Simulation summary

PET-OMat-S (machine-learned potential) run on MgZnC (space group F-43m) finished: V/N = 12.3 Å³ per atom